First-principles data

compound & space group & method & maximum magnetic moment on an individual atom [μB] & magnetic polarization J [T] & energy by which FM order is favored over the best competing order [meV per magnetic atom] \\
\hline
Co8(IO3F)(SO4)7 & Cm & r²SCAN+U & 2.63 & 0.00 & -6 \\